- aqueous cleavage of the Si-O bond of Si(OSi(OH)3)F2-OSi(OH)3 (a cluster model of SiO2) by water, associative pathway in pure water, 3 extra explicit H2O: ωB97M-V/C-PCM//B3LYP-D4 (remark: this method missed its lab check) ΔGRC relative to isolated reactants (T = 25 °C) 2.8 kJ/mol, first transition-state free energy referenced to the reactants at infinite separation (silicon–oxygen bond formation, 25 °C) 21.2 kJ/mol, ΔG(INT1, adduct) at 25 °C relative to separated reactants 23.0 kJ/mol, Gibbs free energy change from the separated reactants to the second intermediate, an adduct, at 25 °C 43.7 kJ/mol, free energy of the third transition state (Si-O bond breaking with hydrogen transfer) with respect to the isolated reactants at 25 °C 47.7 kJ/mol, ΔGPC relative to isolated reactants (T = 25 °C) 16.4 kJ/mol